Simulation summary

[r2SCAN with HSE06 band edges] BiSnSbO6 [P-31c], Al on Sn's site, in the growth that favours it most (remark: further charges may be stable): formation energy (charge 0, Fermi level at VBM) = 1.50 eV, formation energy (charge -1, Fermi level at VBM) = 1.72 eV
[r2SCAN with HSE06 band edges] smithsonite (ZnCO3), N atom occupying an O lattice site (NO): number of unpaired electrons in the +1 charge state = 0.00, number of unpaired electrons in the 0 charge state = 1, number of unpaired electrons in the -1 charge state = 0.00
[r2SCAN meta-GGA] orthorhombic Mn3Si(001) surface [Pmmn, no. 59], Mn termination above Si: surface formation energy = 1.68 J m-2
[r2SCAN with HSE06 band edges] orthorhombic YSi3N5 [P212121, no. 19], vanadium atom occupying an Y lattice site, in the growth that favours it most (remark: further charges may be stable): formation energy with the Fermi level at midgap = 2.86 eV
[r2SCAN meta-GGA] orthorhombic TiNiP [Pnma, no. 62]: atomic volume = 12.3 Å3/atom
[r2SCAN+rVV10] WTe2 [P21/m]: exfoliation energy (E_exf) = 21.1 meV Å⁻², E_exf per atom = 77 meV per atom, monolayer DOS at E_F = 0.13 per eV per atom, band overlap energy of an isolated layer = 0.06 eV, work function W of the 2D sheet = 4.63 eV
[HSE06 hybrid DFT] tetragonal Sr4Bi2O [I4/mmm, no. 139], missing O atom (VO) (remark: further charges may be stable; By its imaginary polar vibration the perfect crystal would distort at 0 K, and these numbers are for the undistorted form): (+1/0) donor level above the valence band = 1.10 eV, (+1/0) donor level below the conduction band = 0.32 eV
[r2SCAN+rVV10] Ge2TeSe [Pm], neutral Te vacancy, Te-rich: unrelaxed defect formation energy = 2.48 eV, net magnetic moment change Δμ = 0.0 μB
[r2SCAN with HSE06 band edges] NaLiB2N2H10 [P-1], C on N's site, site 2i at 0.49 0.22 0.12: PL FWHM (300 K, hole capture, initial charge -1) = 0.94 eV
[r2SCAN+rVV10] Zn0.733Cr0.267Te [F-43m, no. 216], random alloy: energy of mixing = 28.5 meV per atom, alloy interaction parameter = 0.291 eV per shared site, net spin magnetization = 0.53 μ_B/atom, ρ_calc = 5.51 g/cm^3, unit-cell volume increase over the Vegard value = -0.2 %
[HSE06 hybrid DFT] Pb6B10O21 [P-1], interstitial Pb: (-1/-2) double acceptor level above the valence band = 3.42 eV, (-1/-2) double acceptor level below the conduction band = 0.94 eV
[HSE06 hybrid DFT] 2H-WS2 [P63/mmc], N on S's site next to O on S's site (remark: N_S–O_S(0) has its parts in two layers): association energy for E_F at the VBM (positive = bound) = 0.00 eV, association energy for neutral pair from neutral constituents (positive = bound) = 0.00 eV
[DD-RSH-CAM] ceria (CeO2) [Fm-3m], interstitial W: (+6/+5) transition level above the valence band = 1.82 eV, (+6/+5) transition level below the conduction band = 3.12 eV, (+5/+4) transition level above the valence band = 2.05 eV, (+5/+4) transition level below the conduction band = 2.90 eV, (+4/+3) transition level above the valence band = 2.57 eV, (+4/+3) transition level below the conduction band = 2.38 eV
[HSE06 hybrid DFT] diamond cubic Si [Fd-3m], Sb on Si's site next to interstitial F: metastable (+2/+1) double donor level above the valence band = 0.79 eV, metastable (+2/+1) double donor level below the conduction band = 0.35 eV
[r2SCAN meta-GGA] V0.75Mn0.25B2 [P6/mmm], random alloy: atomic volume = 7.8 Å3/atom
[r2SCAN with HSE06 band edges] Cu2MgSiSeS3 [Cm], Li on Mg's site: (0/-1) acceptor level above the valence band = 0.17 eV, (0/-1) acceptor level below the conduction band = 2.52 eV
[r2SCAN meta-GGA] trigonal U2N2Se [P-3m1, no. 164]: ΔH_f = -1.81 eV per atom
[r2SCAN meta-GGA] CaGeO3 perovskite [Pnma], (100) surface, ending in 2 O over Ca: occupied surface-state energy relative to the VBM = 0.48 eV, directionally averaged tensile surface stress = 1.0 N/m
[r2SCAN with HSE06 band edges] Hf3ZrO8 [I-42m], Nb on Hf's site, site 2a at 0 0 0: (0/-1) acceptor level above the valence band = 4.44 eV, (0/-1) acceptor level below the conduction band = 1.71 eV
[r2SCAN+rVV10] monoclinic Nb2RhS6 [C2/m, no. 12]: atomic volume = 19.2 Å3/atom
[r2SCAN meta-GGA] B0.964Ga0.036As [F-43m, no. 216], random alloy: atomic volume = 14.0 Å3/atom
[r2SCAN with HSE06 band edges] aragonite-type PrBO3, Mg atom occupying a Pr lattice site (MgPr), in the growth that favours it most: formation energy with the Fermi level at midgap = 1.03 eV
[r2SCAN+rVV10 with HSE06 band edges] β-GeSe2 [P21/c, no. 14], Al atom occupying a Ge lattice site (AlGe), site 4e at 0.33 0.69 0.23: zero-phonon energy for electron capture at a centre of charge 0 = 1.84 eV, relaxation energy for electron capture in charge state 0 = 0.25 eV, avg. phonon energy (e⁻ capture at q = 0) = 29 meV, lower bound on the HR factor for electron capture at charge 0 = 8.5, classical CC-diagram barrier to nonradiative electron trapping by a defect of charge 0 = 2.56 eV, emission maximum assuming radiative electron capture by a center of charge 0 = 1.59 eV
[r2SCAN with HSE06 band edges] SrAl2O4 [P63], Cr on Al's site, site 6c at 0.02 0.34 0.31: (0/-1) acceptor level above the valence band = 4.84 eV, (0/-1) acceptor level below the conduction band = 0.99 eV, (-1/-2) double acceptor level above the valence band = 5.54 eV, (-1/-2) double acceptor level below the conduction band = 0.29 eV
[r2SCAN with HSE06 band edges] WO3 [P21/c], interstitial Co, in the growth that favours it most (remark: further charges may be stable): formation energy with the Fermi level at midgap = -1.66 eV
[r2SCAN with HSE06 band edges] triclinic PtSi3P2 [P1, no. 1], missing Si atom (VSi), site 1a at 0.2 0.74 0.84 (remark: further charges may be stable): number of unpaired electrons in the +2 charge state = 0.00, number of unpaired electrons in the 0 charge state = 0.00, number of unpaired electrons in the -1 charge state = 1, number of unpaired electrons in the -2 charge state = 0.00
[HSE06 hybrid DFT] orthorhombic Tb3InS6(010) surface [Pnnm, no. 58], half a plane of In termination above S, from the bulk band edges (remark: 4f levels left out): IP = 6.73 eV
[HSE06 hybrid DFT] 2H-MoS2 [P63/mmc, no. 194], C–W complex (CS–WMo): total magnetization for charge state q = 0 = 0 μB, total magnetization for charge state q = -1 = 1 μB
[r2SCAN+rVV10] orthorhombic BaYAuTeSe2(010) surface [Cmcm, no. 63], Ba termination above 2 Se: occupied surface-state energy relative to the VBM = 0.29 eV, unoccupied surface-state position below the conduction band edge = 0.15 eV, directionally averaged tensile surface stress = -0.2 N/m
[r2SCAN meta-GGA] Re0.5Hf0.5 [P63/mmc, no. 194], random alloy (remark: The cell didn't keep the structure that is given, since the atoms of one kind of site moved 0.43 Å together, its atoms lie 0.41 Å (rms) from their sites and it was strained by 11%, so its values are those of a distorted form): avg. bond distance d(Re–Re) = 2.93 Å, average Re–Hf bond length = 2.97 Å, avg. bond distance d(Hf–Hf) = 3.06 Å
[r2SCAN meta-GGA] monoclinic AgP2(001) surface [P21/c, no. 14], P termination above Ag, from the bulk band edges: IP = 4.79 eV
[r2SCAN with HSE06 band edges] orthorhombic Ba2VN3 [Cmce, no. 64], N self-interstitial (N_{i}), in the growth that favours it most (remark: further charges may be stable): formation energy with the Fermi level at midgap = 1.88 eV